Simulation summary

r2SCAN+rVV10 predicts that a C atom (in C8H25HfN4; bonded to 3 H and N; one of 8 alike) of reacted Hf(NMe2)4 (turned into C8H25HfN4 (with H from the slab, on Hf and O)) on HfO₂ (amorphous, 6.7 surface OH per nm²) (surface concentration Γ = 0.84 nm⁻²) (remark: one small patch, and a learned potential made the glass; other products may be lower) has a smallest bonded C–H distance of 1.09 Å, a longest C-H bond distance of 1.10 Å, a r(C-N) of 1.45 Å and a height above the topmost non-hydrogen atom of the adsorbate-free surface of 2.8 Å.
rev-vdW-DF2 predicts that SiH2(NHtBu)2 adsorbed on Mo(110), with half a layer of O in threefold hollows (2×1) (coverage 0.55 per nm², reacted: split into SiC8H21N2 (on O) and H (on Mo), 1 Si-H bond opened) (remark: not checked against measurements; other products may be lower) has an E_ads for reactive adsorption from the gas phase (negative if exothermic) of -2.20 eV.
r2SCAN on HSE06 geometries predicts that Sn on Si's site next to interstitial N in diamond cubic Si (Fd-3m) (charge 0, spin 1/2, about Cs symmetry, nucleus: Sn with 4 Si at 2.55 to 2.64 Å, part of the defect, 3.22 Å from the atom with the most spin) (remark: sensitive to the k-mesh; the isotropic part lacks core polarization) has an isotropic ¹¹⁹Sn hyperfine coupling constant A_iso of -641 MHz and an anisotropic part (A∥ − a)/2 of the ¹¹⁹Sn hyperfine interaction of 32.1 MHz.
r2SCAN meta-GGA gives interstitial Re in amorphous Ti₃₇Al₂₇C₃₆ (initially placed in the largest voids and relaxed, averaged over sites) (remark: this method missed its lab check; a learned potential made the glass; single hops understate the barrier to diffusion) a migration barrier of the lowest-energy single hop, relative to its starting site of 1.29 eV and a solution energy at the transition state of the lowest-barrier hop (bulk Re reference) of 1.33 eV.
DD-PBE0 + transition-state theory with r2SCAN prefactors gives interstitial H in a-InGaZnO₄ cooled at a rate of 270 K ps⁻¹ (model 6 (168 atoms/cell)) (remark: a learned potential made the glass; the activation energy is too high, to judge by measurements) a base-10 logarithm of the defect diffusivity in cm²/s at 300 °C, Fermi energy at the conduction band edge, with trapping at charge -1 of -13.5.
r2SCAN+rVV10 on rescaled rev-vdW-DF2 geometries predicts that a substitutional As impurity at a lattice site 2.1 Å beneath the (0001) surface of Ru (remark: the same calculation in rev-vdW-DF2 missed its lab check on pure metals) has a ΔE_sub (As from AsH₃(g) − 3/2 H₂(g), Ru to Ru(s)) of 0.06 eV and a segregation energy ΔE_seg referenced to a like site 4.2 Å beneath the surface (negative values favour this site) of -0.13 eV.
r2SCAN+rVV10 gives an isolated W adatom at the A step of stepped Al(111) (square microfacet) (remark: this method missed its lab check on metal adatoms; one such structure, met by chance) an adsorption energy from the free atom, once it has entered or rearranged the surface of -7.825 eV.
r2SCAN ΔSCF on r2SCAN+rVV10 geometries gives a C atom (in C2F3O2; bonded to 3 F and C) of reacted CF3COOH (split into C2F3O2 (on Zr) and H (on O)) on monoclinic ZrO₂(1̄11) hydroxylated to 4.5 bridged OH groups/nm² (surface concentration Γ = 0.75 nm⁻²) (remark: not checked against measurements; other products may be lower; less sure, as electrons probably drifted into a level that the hole pulls down) a BE(C 1s) − BE(C 1s, C bonded to 3 F and C in CF₃COOH gas) of -1.64 eV and a final-state contribution to the C 1s core-level shift relative to C bonded to 3 F and C in gas-phase CF₃COOH of -1.46 eV.
ωB97M-V/SMD//B3LYP-D4 gives aqueous-phase silicon–oxygen bond cleavage by HF₂⁻ in hydrogen silsesquioxane modeled as the SiH₂(OSiH₃)–OSiH₃ cluster (with 3 extra explicit water molecules and 1 M etchant, via an associative route) (remark: this method missed its lab check) a ΔG‡ component at 25 °C from the electronic energy in vacuum of -53.8 kJ mol⁻¹, an implicit-solvent correction to the activation free energy at 25 °C of 35.1 kJ mol⁻¹, a ZPE part of the Gibbs barrier (25 °C) of 9.7 kJ mol⁻¹, a thermal enthalpy contribution to ΔG‡ at 25 °C of 1.5 kJ mol⁻¹ and a −TΔS‡ at 25 °C of 51.3 kJ mol⁻¹.
r2SCAN meta-GGA predicts that silica (P3₁21, #152) (trigonal α-quartz lattice, 1D strain along the (112̄0) plane normal, transverse lattice vectors frozen) has a true axial stress σ_t under 30% tensile strain of 43.5 GPa, a true axial stress σ_t under 30.8% tensile strain of 43.5 GPa, a true axial stress σ_t under 31.5% tensile strain of 41.2 GPa, a true axial stress σ_t under 32.2% tensile strain of 37.2 GPa, a true axial stress σ_t under 33% tensile strain of 33.0 GPa and a true axial stress σ_t under 33.8% tensile strain of 28.9 GPa.
r2SCAN on r2SCAN+rVV10 geometries gives an N atom (in C2H6N; bonded to 2 C, and to Ti of the surface) of the adsorbed product of the step Hf(NMe2)4 → Hf(NMe2)3* + NMe2* on bare anatase TiO2(101) (coverage 0.86 per nm²) (remark: the product may have lower forms) a ground-state QTAIM charge of N of -1.21 e, a Bader charge of N with the core hole (hole charge included) of -1.17 e and a Bader electrons gained by the adsorbate upon core-hole creation (overestimates the charge transfer) of 0.37.
r2SCAN+rVV10 gives the reaction GeH3* + H* → GeH2* + H2(g) (elimination from an adsorbed fragment; the group's H leaves with the other site's H) at the two atoms of one dimer (Ge-GeH3 and Ge-H) on otherwise H-covered Si(001)-2×1 (2.36 nm² cell) (remark: not checked against measurements; may be too high, as the path was followed without spin; the path's product lies well above the lowest) a reverse barrier from the adsorbed products of 0.03 eV and an overall barrier height, largest energy difference between any state and a later, higher one, counting desorption of 2.22 eV.
HSE06 on r2SCAN geometries gives an O atom (bonded to 2 In and 2 Zn; to 3 In and 2 Zn without the defect; 2.69 Å from the defect) at an O vacancy (charge +2; the missing O was bonded to 1 In and 2 Zn; nearest metals Zn at 2.2 Å, Zn at 2.3 Å, In at 2.4 Å, Zn at 3.1 Å and In at 3.1 Å) in In-Ga-Zn oxide (amorphous, 2:1:3 metal atomic ratio) (remark: such values missed their lab check; a learned potential made the glass) a C_Q (e²qQ/h) of ¹⁷O of -2.49 MHz.
r2SCAN+rVV10 gives the reaction SiH2Cl2(g) → SiH2Cl* + Cl* (dissociative adsorption) at the two atoms of one dimer (bare Si and bare Si) on H-precovered Si(001)-(2×1), reaction site excepted, with one P atom in the subsurface directly under the site (surface supercell of 2.36 nm²) a d(Si–Si) at the TS (bond formed) of 2.74 Å, a d(Cl–Si) at the TS (bond formed) of 4.36 Å, a R(Si-Cl) in the transition-state geometry, bond broken of 2.09 Å and a lower-bound estimate of the transition structure's imaginary frequency of 44 1/cm.
ωB97M-V//ωB97X-D3(BJ) predicts that the vapor-phase conversion of RhCl(CO)₂ into RhH(CH₃O)Cl(CO)₂ via CH₃OH oxidative addition has a transmission coefficient κ (Eckart tunneling, highest TS, 100 °C) of 2, a transmission coefficient κ (Eckart tunneling, highest TS, 200 °C) of 1.5, a transmission coefficient κ (Eckart tunneling, highest TS, 300 °C) of 1.3 and a transmission coefficient κ (Eckart tunneling, highest TS, 400 °C) of 1.2.
HSE06-D3(BJ)//r2SCAN+rVV10 gives the reaction Sr* + 2 F* + 2 SiH4(g) → Sr vacancy + SrH2(g) + 2 SiH3F(g) at a top Sr atom (originally bonded to 7 F) on SrF₂(111) (cell area 1.29 nm²) (remark: r2SCAN+rVV10 missed its lab check on which materials etch) an overall reaction energy per removed atom of 8.97 eV.
rev-vdW-DF2 gives the reaction Co(acac)2(g) + 2 SiH3CH3(g) → CoSi2(s) + 4 C2H2(g) + 4 CO(g) + 9 H2(g) (acac: acetylacetonate) (remark: this method missed its lab check, putting depositions too far uphill) a ZPE-uncorrected reaction energy (electronic energies only) of 15.36 eV, a ΔG at 200 °C with each gas at 1 bar of 4.29 eV, a ΔG at 300 °C with each gas at 1 bar of 2.38 eV and a ΔG at 400 °C with each gas at 1 bar of 0.45 eV.
scalar-relativistic r2SCAN gives a free pair of neutral iodine and tungsten atoms (lowest state found, head-on (180° c.m. scattering), c.m. energies) (remark: not checked against measurements; lacks spin-orbit coupling, which matters here) a distance of closest approach at 1 eV of 2.041 Å, a distance of closest approach at 3 eV of 1.961 Å, a distance of closest approach at 10 eV of 1.794 Å, a distance of closest approach at 30 eV of 1.566 Å and a distance of closest approach at 100 eV of 1.273 Å.
r2SCAN meta-GGA gives polar orthorhombic (Pca21) ZrO2 with Lu on 3.12% of the cation sites and Ta on 3.12% of the cation sites (stress-free, one quasi-random Zr30LuTaO64 cell) (remark: not checked against measurements) an average high-frequency dielectric constant ε_∞ of 5.03.
B3LYP-D4/C-PCM gives the second transition state in the aqueous cleavage of the Al-N bond of [Al(OH)3-NH2]⁻ (a cluster model of AlN in an alkali) by HCl (3 further explicit waters, etchant at 1 mol/L, its parts already together, a path on which the metal first binds the new group; at this point: Al-N breaks) an Al–N distance to the leaving group of 2.790 Å and an abs(ν_imag) of 126 1/cm.
RPBE ΔSCF on r2SCAN+rVV10 geometries gives a surface W atom (bonded to 10 W, and to O and C of the adsorbate; 0.2 Å above the adsorbate-free surface's top heavy atom) beside intact adsorbed CO2 on clean W(110) surface (surface concentration Γ = 0.88 nm⁻²) (remark: its lab check passed, but had no case like this; at best metastable, as a reacted form is lower) a binding energy of the W 4f7/2 photoemission line (zero at the Fermi level, calibrated using one measured line) of 31.57 eV and a ΔBE(W 4f7/2) vs. the substrate peak of 0.18 eV.
ωB97M-V//ωB97X-D3(BJ) predicts that the gas-phase dissociation BCl3⁻ → BCl2 + Cl⁻ (remark: not checked against measurements) has an energy change on dissociation at 0 K of 1.99 eV.
HSE06 on r2SCAN geometries gives an O atom (bonded to 1 In, 1 Ga and 1 Zn; 3.42 Å from the defect) at interstitial H (charge +1; as a hydroxyl; nearest metals Zn at 2.3 Å, Zn at 2.6 Å, Zn at 2.7 Å, In at 2.8 Å and In at 2.8 Å) in In-Ga-Zn oxide (amorphous, 4:2:3 metal atomic ratio) (remark: such values missed their lab check; a learned potential made the glass) a C_Q (e²qQ/h) of ¹⁷O of 5.15 MHz.
HSE06 on r2SCAN geometries gives zinc replacing germanium at the Shockley partial of 90° character in germanium (Fd3̄m, #227) (Burgers vector 1/6⟨112⟩, line along ⟨110⟩, glide plane (111), core structure: glide set, with the double-period reconstruction, one defect per 16.1 Å of line) (remark: not checked against measurements; an electronic state is unsure) a stable q (core site, E_F − E_V = E_g/2) of -2 e, a lowest-formation-energy charge state in the bulk crystal, E_F at midgap of -2 e and a 0/-2 charge-state transition energy at the dislocation core, referenced to the bulk valence band edge of 0.15 eV.